Computed values

Q: What does vdW-DF-cx give for the (110) cubic HfIrSn surface (F-43m) (11.1 Å film)?
A: The near-Fermi-level density of states (DOS, window half-width ≈ 0.2 eV) is 0.914 states/eV per atom.

Q: What does r²SCAN+SOC give for monoclinic NbPd2Pt4 (C2/m)?
A: The near-Fermi-level density of states (DOS, window half-width ≈ 0.2 eV) is 0.722 states/eV per atom.

Q: What does GGA-PBEsol give for the (110) B2 HfRu surface (Pm-3m) (18.1 Å film)?
A: The near-Fermi-level density of states (DOS, window half-width ≈ 0.2 eV) is 0.438 states/eV per atom.

Task: estimate the BEEF-vdW result for the (10-11) rhombohedral Pd3Pt3Rh surface (R-3) (11.4 Å film).
Answer: near-Fermi-level density of states (DOS, window half-width ≈ 0.2 eV) 1.965 states/eV per atom

Task: estimate the r²SCAN result for VPtB (Cmcm).
Answer: near-Fermi-level density of states (DOS, window half-width ≈ 0.2 eV) 0.565 states/eV per atom

Q: What does HSE give for the (100) surface of Pt4ZnAl3 (I4/mmm) (6.0 Å film)?
A: The near-Fermi-level density of states (DOS, window half-width ≈ 0.2 eV) is 0.290 states/eV per atom.

Q: What does GGA-PBEsol give for the (010) monoclinic Co4GaY4 surface (C2/m) (6.0 Å film)?
A: The near-Fermi-level density of states (DOS, window half-width ≈ 0.2 eV) is 1.099 states/eV per atom, the spin polarization P close to the Fermi level is -28.41 % and the maximum site-projected spin moment is 0.926 μB.

Task: estimate the HSE result for the (100) surface of IrPd2Zn5 (I4/mmm) (9.7 Å film) (remark: doubtful).
Answer: near-Fermi-level density of states (DOS, window half-width ≈ 0.2 eV) 0.303 states/eV per atom

Q: What does GGA-PBEsol give for the (110) orthorhombic Mg3PdPt surface (Cmcm) (8.8 Å film)?
A: The near-Fermi-level density of states (DOS, window half-width ≈ 0.2 eV) is 0.336 states/eV per atom.

Q: What does r²SCAN give for the (010) monoclinic AgRhSr4 surface (C2/c) (14.4 Å film)?
A: The near-Fermi-level density of states (DOS, window half-width ≈ 0.2 eV) is 0.645 states/eV per atom.

Task: estimate the GGA-PBEsol result for the (101) surface of WPt3Cu2 (P4/mmm) (10.7 Å film).
Answer: near-Fermi-level density of states (DOS, window half-width ≈ 0.2 eV) 0.665 states/eV per atom

Task: estimate the HSE result for the (100) tetragonal Hf2ScSi2 surface (P4/mbm) (7.0 Å film).
Answer: near-Fermi-level density of states (DOS, window half-width ≈ 0.2 eV) 0.624 states/eV per atom

Q: What does HISS give for a (101)-oriented slab of CrW2 (about 12 Å thick ({310} on the underlying cubic axes), with Si for the outermost W)?
A: The near-Fermi-level density of states (DOS, window half-width ≈ 0.2 eV) is 0.322 states/eV per atom.

Task: estimate the r²SCAN+SOC result for trigonal Sb2ScY (P-3m1).
Answer: near-Fermi-level density of states (DOS, window half-width ≈ 0.2 eV) 0.170 states/eV per atom and Fermi-surface average of vF 4.684 10⁵ m/s

Task: estimate the GGA-PBEsol result for the (10-10) hexagonal MnSn surface (P6/mmm) (7.7 Å film).
Answer: near-Fermi-level density of states (DOS, window half-width ≈ 0.2 eV) 0.896 states/eV per atom, spin polarization P close to the Fermi level 8.56 % and maximum site-projected spin moment 2.815 μB

Task: estimate the LDA result for the (100) orthorhombic Au3InSn surface (Pmmn) (7.4 Å film).
Answer: near-Fermi-level density of states (DOS, window half-width ≈ 0.2 eV) 0.390 states/eV per atom

Q: What does N12 give for the (100) surface of Nb2Cu (P4/nmm) (8.1 Å film)?
A: The near-Fermi-level density of states (DOS, window half-width ≈ 0.2 eV) is 0.824 states/eV per atom.

Task: estimate the GGA-PBEsol result for B1 CTa.
Answer: near-Fermi-level density of states (DOS, window half-width ≈ 0.2 eV) 0.304 states/eV per atom and Fermi-surface average of vF 9.820 10⁵ m/s

Task: estimate the GGA-PBEsol result for the (110) cubic AuMgSb surface (F-43m) (6.8 Å film).
Answer: near-Fermi-level density of states (DOS, window half-width ≈ 0.2 eV) 0.321 states/eV per atom

Q: What does r²SCAN give for tetragonal Fe3ScTi2 (P4/mmm)?
A: The near-Fermi-level density of states (DOS, window half-width ≈ 0.2 eV) is 0.488 states/eV per atom.

Q: What does r²SCAN give for the (110) tetragonal AlNi2V surface (P4/mmm) (3.7 Å film) (remark: doubtful: the cells may be in different spin or electronic states, so their differences needn't come from the stated change)?
A: The near-Fermi-level density of states (DOS, window half-width ≈ 0.2 eV) is 0.793 states/eV per atom.

Task: estimate the BEEF-vdW result for the (100) monoclinic Mo3Nb2W6 surface (C2/m) (14.2 Å film).
Answer: near-Fermi-level density of states (DOS, window half-width ≈ 0.2 eV) 0.663 states/eV per atom

Q: What does HSE03+SOC give for the (010) orthorhombic Pt2Ti surface (Immm) (11.3 Å film)?
A: The near-Fermi-level density of states (DOS, window half-width ≈ 0.2 eV) is 0.647 states/eV per atom.

Task: estimate the LDA result for the (101) tetragonal GaNiZr4 surface (P4/mcc) (4.1 Å film).
Answer: near-Fermi-level density of states (DOS, window half-width ≈ 0.2 eV) 1.215 states/eV per atom